Calculated properties

ordered InAs0.25Sb0.75 (P-1), neutral In_Sb (site 1 of 2), 32-atom cell
functional: DFT (LDA)
electronic DOS in a window of about ±0.4 eV centered on the Fermi energy: 0.503 states/eV per atom

Ca4Al6O13 (I-43m), As_O (3-fold site), 1 in 26
functional: GW (G0W0@HSE06)
computed max. energy gap near EF: 3.821 eV
computed energy of the lowest unoccupied state relative to the highest occupied state: 3.821 eV

Pd14ZnAs (Amm2), neutral V_Pd (site 5 of 7), 32-atom cell
functional: DFT-PBEsol
electronic DOS in a window of about ±0.4 eV centered on the Fermi energy: 1.143 states/eV per atom

Fe2Ge (P-62m), (10-10)-oriented surface, 22.8 Å film
functional: DFT-r2SCAN
surface energy σ: 1.56 J/m2

Mg4LaZn (Pmma), neutral V_Mg (next to 2 La, 8 Mg and 2 Zn), 24-atom cell, from the pure elements
functional: DFT-PBEsol
ΔEf: 1.21 eV

orthorhombic BeSiN2 (Pna21), (100) surface, 5.0 Å film
functional: DFT-HSE06
computed Eg^dir: 4.264 eV

Li3Hg2In3Se3S5 (P1)
functional: DFT-PBEsol
volume: 24.3 Å³/atom

Al2SiTe (I-42d)
functional: DFT-r2SCAN
unit cell dimension a: 5.963 Å
unit-cell parameter c: 11.90 Å

Pd3Au4Bi (I4/mmm), Ag substituting for Pd (next to 8 Au and 4 Pd), 1 in 15
functional: DFT-PBEsol
electronic DOS in a window of about ±0.4 eV centered on the Fermi energy: 0.439 states/eV per atom

NbMo3C4 (Fmm2)
functional: DFT-PBEsol
volume: 10.4 Å³/atom

anti-K2NiF4-type K4OBr2, (1 0 0)-oriented surface, 12.8 Å film
functional: DFT-HSE06
computed VBM–CBM gap: 2.01 eV

Mg2CdSe2Te (Cmc21)
functional: DFT-HSE06
volume: 29.2 Å³/atom

InSbSSe2 (P3m1), sheet, 2 layers
functional: DFT (LDA)
remark: doubtful
electron affinity χ: 4.45 eV

Cd3Hg2Se2Te3 (Cm), (010) surface, 4.5 Å film
functional: DFT-r2SCAN
surface energy σ: 0.19 J/m2

V3Ru5 (Pbam), Hf_V (8-fold site), 1 in 12
functional: MACE-MPA-0 (machine-learned potential)
substitution energy: 0.12 eV

AgInSe2O8 (C2/m), F_O (site 2 of 3), 1 in 32
functional: r2SCAN+D3(BJ)
net spin magnetic moment per cell: 1 Bohr magnetons
largest atomic spin magnetic moment: 0.385 Bohr magnetons

MgAlInSnO6 (R3)
functional: DFT-PBEsol
C44: 74.92 GPa
frequency of the highest optical mode at Γ in the computed cell: 646.2 cm-1
mixing energy relative to MgIn2SnO6 and MgAl2SnO6 in the R3 structure: 11.34 meV atom⁻¹
Poisson's ratio (Voigt–Reuss–Hill average): 0.295
speed of sound (longitudinal, polycrystalline): 7.087 km s⁻¹
speed of sound (shear waves, polycrystal): 3.822 km s⁻¹

Cs2KLi3Se3O12 (Imm2)
functional: DFT-PBEsol
volume: 19.0 Å³/atom

Th3Pt4 (R-3)
functional: mTASK
electronic DOS in a window of about ±0.4 eV centered on the Fermi energy: 0.549 states/eV per atom

ZnIn2SSe3 (P1), Sb_Se (site 2 of 3), 1 in 15
functional: DFT-r2SCAN
substitution energy: 1.97 eV

RuIr3 (P4/mmm), neutral V_Ru, 32-atom cell
functional: DFT-PBEsol
electronic DOS in a window of about ±0.4 eV centered on the Fermi energy: 0.954 states/eV per atom

Y2Ge (P31m)
functional: r2SCAN+SOC
electronic DOS in a window of about ±0.4 eV centered on the Fermi energy: 1.089 states/eV per atom

Zr2TiPt2NiGe3 (Imm2)
functional: DFT-PBEsol
B0: 156 GPa

double perovskite Ba2ScTaO6
functional: rSCAN
volume: 14.0 Å³/atom